| compound | case | method | remark | result |
|---|---|---|---|---|
| Al(N(CH3)2)I_ads → Al(N(CH3)2)_ads + I_ads on Al3Ti(110) (Al termination) | - | rev-vdW-DF2 | this method missed its lab check | activation barrier relative to the adsorbed reactant 1.01 eV |
| SiH3F* -> SiH3* + F* on PtSi(011) with Si termination, in the b < a < c setting | - | RPBE//rev-vdW-DF2 | the reactant is unbound in this method, so this means little | activation barrier relative to the adsorbed reactant 0.79 eV |
| CH3C(CH2)N* → CH3C(CH)N* + H* on Mo(110) | - | optB88-vdW//rev-vdW-DF2 | the same calculation in rev-vdW-DF2 missed its lab check | activation barrier relative to the adsorbed reactant 0.48 eV |
| SiH2Br(ads) → SiH2(ads) + Br(ads) on TiSi(210) (Si termination, b < c < a setting) | - | rev-vdW-DF2 | this method missed its lab check | activation barrier relative to the adsorbed reactant 0.05 eV |
| cyclo[C(CHCH2)CH(O)CHCHCHCH]* → cyclo[C(CHCH)CH(O)CHCHCHCH]* + H* on Ru(10-15) | - | r²SCAN+rVV10//rev-vdW-DF2 | the same calculation in rev-vdW-DF2 missed its lab check | activation barrier relative to the adsorbed reactant 0.83 eV |
| H2O* → OH* + H* on the Si-terminated (10-11) surface of hexagonal MoSi2 | - | optB88-vdW//rev-vdW-DF2 | the same calculation in rev-vdW-DF2 missed its lab check | activation barrier relative to the adsorbed reactant 0.39 eV; E_TS relative to the gas-phase reactant 0.01 eV |
| CCHCHCHC* → CCHCHCC* + H* on Al/Ir-terminated IrAl(110) | - | optB88-vdW//rev-vdW-DF2 | the same calculation in rev-vdW-DF2 missed its lab check | activation barrier relative to the adsorbed reactant 1.97 eV |
| cyclo[CCCH2CH2CH(O)CHCH2CH2]* → cyclo[CCCH2CH2CCH(O)CH2CH2]* + H* on Ir(211) | - | RPBE//rev-vdW-DF2 | - | activation barrier relative to the adsorbed reactant 1.34 eV |
| reaction Al(CH3)3* → Al(CH3)2* + CH3* on Al-terminated RuAl(100) precovered with 2.8 CH3 per nm² | 1.07 nm² cell | optB88-vdW//rev-vdW-DF2 | the same calculation in rev-vdW-DF2 missed its lab check on clean surfaces' barriers | activation barrier relative to the adsorbed reactant 0.96 eV; E_TS relative to the gas-phase reactant -0.64 eV; coverage-induced shift of the transition-state energy from its clean-surface value, both relative to the gas phase -0.08 eV |
| C2H4* → CH2CH* + H* on Al/Co-terminated CoAl(110) | - | RPBE//rev-vdW-DF2 | - | activation barrier relative to the adsorbed reactant 0.35 eV; E_TS relative to the gas-phase reactant -0.27 eV |
| surface reaction CH2CH(ads) → CH2C(ads) + H(ads) on C49-TiSi2(021) with Si termination (lattice parameters a < c < b) | - | rev-vdW-DF2 | this method missed its lab check | activation barrier relative to the adsorbed reactant 0.68 eV |
| SiF2I2(ads) → SiF2I(ads) + I(ads) on Si-terminated tetragonal WSi2(112) | - | r²SCAN+rVV10//rev-vdW-DF2 | the same calculation in rev-vdW-DF2 missed its lab check | activation barrier relative to the adsorbed reactant 0.25 eV; E_TS relative to the gas-phase reactant -0.32 eV |